First-principles data

the RPA on the spins' coupling (on r²SCAN+U's orbitals) gives karelianite (V$_{2}$O$_{3}$) a lead of parallel spins by the RPA of -39 meV per magnetic atom.
the RPA on the spins' coupling (on r²SCAN+U's orbitals) gives Ba3NiTa2O9 (P-3m1) a lead of parallel spins by the RPA of -1 meV per magnetic atom.